DFT results

crystal  functional  remark  BDE at 0 K [eV]
the gas-phase dissociation InH2(NHtBu) → InH2 + NHtBu  r2SCAN-D4//ωB97X-D3(BJ)  not checked against measurements  2.80
dissociation of SbCl2(NCO) into SbCl(NCO) and Cl in the gas phase  PBE0-D3(BJ)//ωB97X-D3(BJ)  not checked against measurements  3.38